Calculated properties

Crystal  Symmetry  Method  Remark  Result
Li3Zn2Sn4  P63/mmc  HSE06 with spin–orbit coupling  -  undoped conductivity over relaxation time (300 K) 190 ×10¹⁸ per Ω m s; undoped conductivity over relaxation time (600 K) 190 ×10¹⁸ per Ω m s; undoped conductivity over relaxation time (900 K) 190 ×10¹⁸ per Ω m s
tetragonal Ag₂MgSiTe₄  I-42m  r²SCAN with spin–orbit coupling  The undoped crystal's own electrons and holes change the coefficient by 10 μV/K or more up to 10¹⁸ per cm³ at 900 K, and the second set's often at heavier doping and lower temperature too. Those values hang on the gap, and on giving electrons and holes the same relaxation time. r2SCAN usually makes a gap too narrow. HSE06 gives these bands a gap of 1.22 eV  undoped conductivity over relaxation time (a, 600 K) 0.00081 ×10¹⁸ per Ω m s; undoped conductivity over relaxation time (a, 900 K) 0.029 ×10¹⁸ per Ω m s; undoped conductivity over relaxation time (c, 600 K) 0.00060 ×10¹⁸ per Ω m s; undoped conductivity over relaxation time (c, 900 K) 0.018 ×10¹⁸ per Ω m s